compound, space group, functional, result
C3H2Cl3N3, "P2_1/c, monoclinic", DFT-r2SCAN, band gap E_g neglecting spin-orbit coupling (r2SCAN) 3.73 eV
DyErCl6, C2, r2SCAN+rVV10, hole density-of-states effective mass 3.0 m_e; 300 K effective density of valence-band states N_V 1.3e+20 cm⁻³; ΔE(VB1–VB2) 0.19 eV
Ti6NbZn, P4/mmm, DFT-r2SCAN, average volume per atom 17.0 Å³ per atom
ordered Hf0.75Ti0.25, "Pmm2, orthorhombic", DFT-r2SCAN, worst-axis ρ_0λ 15.4 ×10⁻¹⁶ Ω m²
Y2Au2Ga3, C2/m, DFT-r2SCAN, average net Bader charge per Y atom 1.70 e; average net Bader charge per Au atom -1.43 e; average net Bader charge per Ga atom -0.18 e
Tl3YSn2Se6, "C2/m, monoclinic", DFT-HSE06, calculated E_g 0.00 eV
AcAlTeO6, P-31c, DFT-HSE06, calculated direct band gap 5.53 eV; calculated E_g (with SOC) 5.27 eV; calculated minimum direct band gap with spin-orbit coupling 5.42 eV
Fr3Rb(TeO3)2, "P-3m1, trigonal", r2SCAN+rVV10, formation energy from the elements -1.63 eV atom⁻¹
RbGa(SeO4)2, "C2/m, monoclinic", r2SCAN shifted to the HSE06 gap, index of refraction along a at a wavelength of 589 nm 1.68; refractive index at 589 nm for light polarized along b 1.68; refractive index along c* at a wavelength of 589 nm 1.72
ReCO4N3H6, P-1, r2SCAN+rVV10, d_NN(N–H) 1.01 Å; d_NN(C–N) 1.33 Å; d_NN(Re–O) 1.73 Å
RbCaCdCl5, "C2/c, monoclinic", r2SCAN+rVV10, CBM effective mass 0.55 m_e
CuSeO3, "P2_1/m, monoclinic", r2SCAN+rVV10, K_0 28 GPa
Ge3SCl4, "Cc, monoclinic", DFT-HSE06, calculated E_g 3.58 eV
HfNi9Ga2, P4/mmm, DFT-r2SCAN, saturation magnetisation μ_0M_s 0.14 T; spin polarization P at the Fermi energy -71 %
CoFeO(BO3) warwickite, -, r2SCAN+U, average volume per atom 9.8 Å³ per atom
Sc2CoNi3, "R-3m, rhombohedral", DFT-r2SCAN, plasma frequency ω_p 3.31 eV; rms Fermi velocity ⟨v_F²⟩^(1/2) 3.13 ×10⁵ m/s; bulk resistivity × electron mean free path 15.4 ×10⁻¹⁶ Ω m²; lowest free-carrier plasma energy 3.26 eV; Drude plasma energy (maximum over directions) 3.40 eV; ρλ product along the best axis 14.5 ×10⁻¹⁶ Ω m²